Calculated properties

W2TiS5Te (space group Cm, No. 8); LAK; theoretical minimum direct band gap 0.507 eV
Sc2InGaN4 (space group P3m1, No. 156), uniaxial [0001] strain of -0.8%; rSCAN; theoretical bandgap 1.75 eV